DFT results

C28H16Cd2N4O8 (P-1) was studied in r2SCAN+rVV10, where its modulus of elasticity in shear equals 10.0 GPa, its modulus of elasticity in tension equals 26.8 GPa, its Poisson ratio (ν) equals 0.34, its mass per unit volume equals 2.13 g/cm³, its bulk modulus (K) equals 12.7 GPa and its elastic anisotropy index Aᵁ equals 13.

RbK₂ZrF₇ (Cm) was studied in r²SCAN, where its F 2p electron count per atom (filled states) equals 5.7 and its barycentre of the filled part of the F 2p band referenced to the valence band edge Ev equals -1.15 eV.